crystal & symmetry & functional & density of states within about 0.4 eV of the Fermi level [states/eV per atom] \\
\hline
IrRuLaB2 & I-4m2 & MN15-L & 0.327 \\